Si-terminated tetragonal MoSi₂(112) surface with one Si atom at 0.5 Å depth replaced by O, O shifts off the site during geometry optimization | r2SCAN+rVV10 on rescaled rev-vdW-DF2 geometries (remark: the same calculation in rev-vdW-DF2 missed its lab check on pure metals) | substitution energy of O for Si (O referenced to gas-phase H₂O minus H₂, Si to solid Si) 0.40 eV | E_seg (vs. equivalent site 4.4 Å deep, negative when this site is preferred) -3.21 eV
single S-for-Ni substitution 0.5 Å under the mixed Ni–Si termination of NiSi(111), S relaxes to an off-site position, axes chosen so that b < a < c | BEEF-vdW on rescaled rev-vdW-DF2 geometries (remark: the same calculation in rev-vdW-DF2 missed its lab check on pure metals; metastable, as the impurity lies lower away from the site) | substitution energy with S referenced to gas-phase H₂S minus H₂ and Ni to ferromagnetic bulk Ni 0.23 eV | E_seg (vs. equivalent site 4.0 Å deep, negative when this site is preferred) -2.86 eV
substitutional I at a top-layer Si site of the Si-terminated TaSi₂(101̄2) surface, I shifts off the site during geometry optimization | BEEF-vdW on rescaled rev-vdW-DF2 geometries (remark: the same calculation in rev-vdW-DF2 missed its lab check on pure metals) | formation energy of substitutional I on the Si site relative to HI(g) − 1/2 H₂(g) and Si(s) -0.94 eV | E_seg (vs. equivalent site 4.2 Å deep, negative when this site is preferred) -4.97 eV
single Al_Ru defect on a site 0.8 Å under the stepped (101̄5) surface of Ru | RPBE on rescaled rev-vdW-DF2 geometries (remark: the same calculation in rev-vdW-DF2 missed its lab check on pure metals) | substitution energy of Al for Ru relative to bulk Al and bulk Ru -1.52 eV | E_seg (vs. equivalent site 3.9 Å deep, negative when this site is preferred) -0.74 eV
Ge_Al in Al₃Ta(110) (Al termination, depth 1.1 Å) | r2SCAN+rVV10 on rescaled rev-vdW-DF2 geometries (remark: the same calculation in rev-vdW-DF2 missed its lab check on pure metals) | substitution energy of Ge for Al relative to bulk Ge and bulk Al 0.27 eV | E_seg (vs. equivalent site 4.0 Å deep, negative when this site is preferred) -0.18 eV
P occupying a single Al vacancy 2.7 Å below the γ-TiAl(110) surface with Al termination, indices given with respect to the four-atom unit cell | RPBE on rescaled rev-vdW-DF2 geometries (remark: the same calculation in rev-vdW-DF2 missed its lab check on pure metals) | E_form(P_Al) with respect to PH₃(g) − 3/2 H₂(g) and solid Al -0.08 eV | E_seg (vs. equivalent site 5.5 Å deep, negative when this site is preferred) 0.09 eV
Ge substituting for one Co atom 1.9 Å beneath the (0001) surface of ferromagnetic Co | BEEF-vdW on rescaled rev-vdW-DF2 geometries (remark: the same calculation in rev-vdW-DF2 missed its lab check on pure metals) | Ge-on-Co substitutional formation energy E_form with chemical potentials from the elemental solids (Co ferromagnetic) 0.05 eV | E_seg (vs. equivalent site 4.0 Å deep, negative when this site is preferred) 0.20 eV
single As_Rh defect on a site 2.2 Å under the stepped (211) surface of Rh | rev-vdW-DF2 (remark: this method missed its lab check on pure metals) | E_form(As_Rh) with respect to AsH₃(g) − 3/2 H₂(g) and solid Rh -1.11 eV | E_seg (vs. equivalent site 4.5 Å deep, negative when this site is preferred) -0.36 eV